DFT results

monoclinic HfO2 (space group P21/c), interstitial C, net spin 1 μB at charge +3 and 0 μB at charge +2, in a metastable form at charge +2; r²SCAN + one-dimensional multiphonon theory with HSE06 coupling (remark: one charge is never the lowest (negative U); the host also self-traps holes; the repulsion is overstated; depends on where the coupling is taken; such values missed their lab check badly, and real capture can be far faster); σp (direct multiphonon, 300 K, q = +2): 1e-19 cm²
Hf3Ni4Ge4 (space group Immm), r2SCAN-optimized geometry with lattice parameters a < b < c; PBEsol + Boltzmann transport with a constant mean free path (remark: the same calculation in r2SCAN missed its lab check; so anisotropic that a polycrystal's value can lie far from the mean); weak-field ordinary Hall coefficient at 295 K with the magnetic field along the a axis: 7.19 ×10⁻¹⁰ m³/C; normal Hall coefficient at 295 K (low field along b, negative for n-type conduction): -14.8 ×10⁻¹⁰ m³/C; initial slope dρ_H/dB of the ordinary Hall resistivity at 295 K for B ∥ c (negative if electron-like): 29.9 ×10⁻¹⁰ m³/C; ordinary Hall coefficient R0 in the weak-field limit at 295 K, averaged over directions (negative for electron-like carriers): 7.43 ×10⁻¹⁰ m³/C
gas-phase reaction WMe6 + NH3 → WMe5(NH2) + CH4; ωB97M(2)//PBE0-D3(BJ) (remark: not checked against measurements; the barrier from the reactants' complex may be much higher); one-step barrier height in enthalpy at 298 K with respect to the free reactants: 57.1 kJ/mol
aqueous cleavage of the Si-Si bond of Si(SiH3)(CH3)(OH)-SiH3 (a cluster model of silicon with carbon) by F⁻, extra explicit waters: 3, etchant: 1 M, mechanism: associative; ωB97M-V/SMD//B3LYP-D4 (remark: this method missed its lab check); electronic energy of the pre-reaction complex with respect to the separated reactants: -43.7 kJ/mol; electronic energy of transition state 1 (silicon–fluorine bond formation) referenced to the infinitely separated reactants: -16.3 kJ/mol; electronic energy of the first intermediate (adduct) relative to the separated reactants: -23.1 kJ/mol; ΔE‡_elec (separated reactants → TS2, Si–Si bond rupture): -4.2 kJ/mol; electronic energy of the second intermediate (bond cleaved, new group on the central atom) relative to the separated reactants: -20.4 kJ/mol; electronic energy of the third transition state (hydrogen transfer) with respect to the separated reactants: -10.0 kJ/mol
Cu2O(100) with a bridging OH density of 5.6 nm⁻², as a model of the native oxide on Cu, inhibitor layer of acetylacetone (enol) (bound by Hacac + OH* → C5H7O2* + H2O), 1.43 nm² of surface per supercell; HSE06-D3(BJ)//r²SCAN+rVV10 (remark: r2SCAN+rVV10 missed its lab check on layers' densities and losses); number of molecules per unit area at saturation (until sites run out or further molecules gain over 0.5 eV less than the first): 2.8 molecules per nm²
the aqueous cleavage of the Si-Si bond of Si(OH)-Si under the dimer of a nine-atom cage cut from Si(100) and capped with H (a cluster model of silicon) by OH⁻, 3 further explicit waters, etchant at 1 mol/L, associative path; PBE0-D3(BJ)/SMD//B3LYP-D4 (remark: this method missed its lab check); Gibbs free energy of the product complex relative to the separated reactants at 25 °C: -78.7 kJ/mol
P in place of one Zr atom 4.6 Å below the Si-terminated ZrSi2(021) surface, axes c < a < b, P relaxes off the site; r²SCAN+rVV10 on rescaled rev-vdW-DF2 geometries (remark: the same calculation in rev-vdW-DF2 missed its lab check on pure metals; metastable, as a structure with a displaced host atom lies lower); E_form(P_Zr) with respect to PH3(g) − 3/2 H2(g) and solid Zr: 4.28 eV
amorphous In-Zn oxide (In:Zn = 2:1), hydroxyl's O at interstitial H (charge -1; with two electrons trapped on metals); DFT-r2SCAN (remark: such values missed their lab check; a learned potential made the glass; most sites may ionize in a larger cell; some sites aren't minima in HSE06; most sites include a lasting rearrangement of the glass; most sites are probably less stable than at charge +1); unsigned ¹⁷O QCC (C_Q), avg. of 8 sites: 5.34 MHz; lower end of the range of ¹⁷O C_Q magnitudes across 8 sites: 4.54 MHz; ¹⁷O NMR quadrupolar coupling magnitude abs(C_Q), highest of 8 sites: 6.40 MHz; 1σ width of the distribution of oxygen-17 quadrupolar coupling (C_Q) magnitudes over 8 sites: 0.80 MHz
amorphous InGaZnO4 generated with a cooling rate of 270 K/ps, Ga atom (with a share of the trapped electrons; neighbours O at 1.87, 1.91 and 1.91 Å; nearest metal In at 2.88 Å; 1.59 Å from the defect) at an O vacancy (charge 0; the missing O was bonded to 2 In, 1 Ga and 1 Zn; nearest metals Ga at 1.6 Å, In at 1.9 Å, Zn at 2.0 Å, In at 2.3 Å and In at 3.6 Å); LAK ΔSCF on r²SCAN geometries (remark: not checked against measurements; a learned potential made the glass); Ga 2p binding energy relative to the average for gallium in the defect-free film: -0.56 eV
gaseous W(cyclo[NSiH2NHSiH2])F5; ωB97X-D3(BJ); μ_tot: 6.26 D
a-Si3N4 slab terminated by NH2 (4.3 nm⁻²) and NH (4.3 nm⁻²), reaction N-[C3H7Cl2Si]* + Hf(NMe2)4 → N-Hf(NMe2)3* + [C3H7Cl2Si]NMe2 (Hf(NMe2)4 = tetrakis(dimethylamido)hafnium) at a full inhibitor layer of trichloro(propyl)silane (bound by Si(nPr)Cl3 + H* → SiC3H7Cl2* + HCl; 2.6 per nm²), less one molecule per cell,, 1.16 nm² of surface per supercell; optB88-vdW//r²SCAN+rVV10 (remark: not checked against measurements; its edge-sharing tetrahedra may be unusually reactive; one patch of a glass that a learned potential made; the slab has a lower form); final-state energy with products adsorbed, relative to reactants at infinite separation: -0.64 eV
alpha-quartz silicon dioxide, Sc_Si, net spin moment: 2 μB for charge +1, 1 μB for charge 0, metastable defect configuration for charge +1; DFT-r2SCAN (remark: the same atoms are lower as another defect; one charge would lose its carrier to a band; from an extrapolated curve; such values missed their lab check); energy released on relaxing charge state +1 from the equilibrium geometry of charge state 0 to its own: 0.40 eV; electron–phonon coupling strength (Huang–Rhys factor) in charge state +1, from the geometry of charge state 0: 5.6